1. BiCoGeO5 (space group C2/c): r2SCAN+U+rVV10 net spin moment 0.00 Bohr magnetons per atom